{"formula": "zincblende GaP", "case": "P vacancy defect, net spin 0 μB at charge +3 and 1 μB at charge +2", "xc": "HISS + one-dimensional multiphonon theory with HSE06 coupling", "remark": "one charge is never the lowest (negative U); such values missed their lab check badly, and real capture can be far faster", "direct nonradiative multiphonon hole capture cross section at T = 300 K, initial charge state +2 [cm²]": 4.2e-20}